First-principles data

1. GeSeTl in R3̄m, rhombohedral: r²SCAN+rVV10 bulk modulus B 34 GPa
2. AcAgO₂(011̄2) surface in R3̄m, rhombohedral: r²SCAN valence band maximum below the vacuum level 4.39 eV